DFT results

Formula, System, Theory, Remark, "log₁₀ of the equilibrium fractional surface coverage of the undissociated molecule at 250 °C, reactions excluded"
amorphous SiO2 with 4.1 OH per nm², "tetrakis(dimethylamido)titanium adsorbed, 1.45 nm² cell, gas at 10 Pa", transition-state theory on optB88-vdW//r²SCAN+rVV10, not checked against measurements; one patch of a glass that a learned potential made; the slab has a lower form, -2.8